DFT results

According to PET-OMat-S (machine-learned potential), NbCo3Te4 in P-43m has an isotropic shear modulus μ (Hill approximation) of 9.36 GPa, a polycrystalline Young's modulus (Hill) of 25.86 GPa, an elastic stiffness coefficient c11 of 49.68 GPa, an elastic stiffness coefficient c12 of 29.35 GPa, an elastic stiffness coefficient c44 of 8.87 GPa and a Hill-averaged Poisson ratio of 0.381. According to MACE-MPA-0 (machine-learned potential), Ti2Cr2C3N in R-3m has an isotropic shear modulus μ (Hill approximation) of 114.3 GPa, a polycrystalline Young's modulus (Hill) of 300.2 GPa, an elastic stiffness coefficient c11 of 454.6 GPa, an elastic stiffness coefficient c12 of 168.6 GPa, an elastic stiffness coefficient c13 of 177.5 GPa and an elastic stiffness coefficient c33 of 461.2 GPa. According to PET-OMat-S (machine-learned potential), CoAu3 in Pm-3m, No. 221 (in the CoPt3 lattice) has an isotropic shear modulus μ (Hill approximation) of 45.90 GPa, a polycrystalline Young's modulus (Hill) of 129.5 GPa, an elastic stiffness coefficient c11 of 271.5 GPa, an elastic stiffness coefficient c12 of 227.1 GPa, an elastic stiffness coefficient c44 of 74.35 GPa and a Hill-averaged Poisson ratio of 0.411. According to r2SCAN+D3(BJ), As2Se3 in P-3m1, No. 164 has an isotropic shear modulus μ (Hill approximation) of 21.95 GPa, a polycrystalline Young's modulus (Hill) of 55.75 GPa, an elastic stiffness coefficient c11 of 113.7 GPa, an elastic stiffness coefficient c12 of 31.34 GPa and an elastic stiffness coefficient c13 of 16.35 GPa. As measured, As2Se3 (amorphous) has a shear modulus of 7.1 GPa (ultrasonic sound velocity) and a Young's modulus of 17.39 GPa.